DFT results

[HSE06-D3//r²SCAN+rVV10] AlMe2Cl adsorbed on hydroxylated tetragonal SrTiO3(001), SrO-ended, with 3.3 OH that bridge two Sr and 3.3 lattice OH per nm², coverage 0.83 per nm², intact (remark: not checked against measurements; partly dissociated, with a bond stretched by over 18%; the real surface's reconstruction is left out; counts from the monomer, though the vapour can be largely dimers; the surface is metastable, as it has a lower form): adsorption energy (negative if bound) = -3.33 eV